First-principles data

BaAu (space group Cmcm), (150) surface; DFT-r2SCAN; work function φ 2.34 eV
Tb₃Au₅Zn₆(012) surface (space group #71); DFT-r2SCAN; work function φ 3.87 eV
KAg₃Au₂(213̄1) surface (space group #191); DFT-r2SCAN; work function φ 3.66 eV
V5Ga2C3 (space group R-3m), (01-18) surface; DFT-r2SCAN; work function φ 3.79 eV